First-principles data

orthorhombic AlPt2 (Pnma, no. 62), (010) in-plane biaxial strain of -1.2%; EAM (force field) (remark: doubtful: it relaxed to a cell whose proportions differ from the given one's by over 8%); energy relative to the unstrained structure: 2.931 meV/atom; avg. in-plane stress (+ = tension): -2.643 GPa
tetragonal GaZnTiZr (I-4m2, no. 119); AM05 (remark: doubtful: it includes the strain energy of another functional's geometry); heat of formation: -0.4 eV per atom
LaNiO3 (P4/mbm); LDA+U; net spin moment: 0.2 μB per atom
Zr2N2Te (Immm), +1% biaxial strain in the (001) plane; SOGGA11; median optical transition energy: 3.966 eV; energy relative to the unstrained structure: 2.396 meV/atom; avg. in-plane stress (+ = tension): 2.158 GPa